Simulation summary

Crystal; Method; Zr–Cl distance in the transition state, breaking bond [Å]; Magnitude of the TS imaginary frequency with the slab atoms held fixed [1/cm]; q_ads(TS), net Bader charge [e]; ΔZPE‡ (forward) [eV]
reaction ZrCl3* → ZrCl2* + Cl* on Si-terminated ZrSi2(021) (axes c < a < b); rev-vdW-DF2; 3.36; 128; -0.19; -0.01